Computed values

| Formula | Symmetry | Functional | Worst-axis ρ0λ [×10⁻¹⁶ Ω m²] |
|---|---|---|---|
| Rh2PtGa2 | P-3m1 | r2SCAN | 11.4 |